Simulation summary

With LAK on r2SCAN geometries, we obtain for α-Ga₂O₃ (R-3c) with Sb at 6.25% of the Ga positions and a dopant density of 2.6 × 10²¹ /cm³ (periodically repeated neutral dopants, lattice constants fixed at the undoped r2SCAN values, no SOC) (remark: not checked against measurements) a calculated band centre of the Sb s gap band above the VBM of 2.83 eV, a calculated bottom of the Sb s level in the gap, above the valence band edge of 2.48 eV, a calculated maximum energy of the Sb s-like band in the gap above the valence band edge of 2.91 eV, a Sb s gap-state filling of 100 % and a Sb-projected weight of the Sb s-derived gap state of 36 %.

Calculations on heavily Sb-doped α-Ga₂O₃ (R-3c), [Sb] = 6.5×10²⁰ cm⁻³ (1.56% of Ga sites) (periodically repeated neutral dopants, lattice constants fixed at the undoped r2SCAN values, no SOC) with r2SCAN (remark: not checked against measurements) yield a calculated band centre of the Sb s gap band above the VBM of 2.53 eV, a calculated bottom of the Sb s level in the gap, above the valence band edge of 2.43 eV, a calculated maximum energy of the Sb s-like band in the gap above the valence band edge of 2.55 eV, a Sb s gap-state filling of 100 % and a Sb-projected weight of the Sb s-derived gap state of 34 %.